Calculated properties

1. scandium aluminum arsenide (ScAlAs2) [P-4m2, #115]: DFT-PBEsol lowest optical phonon at the zone centre (negative if imaginary) 61.52 cm⁻¹